First-principles data

[r2SCAN] hexagonal Nb₄As₃N (11-20) (P6₃/mmc): work function = 4.3 eV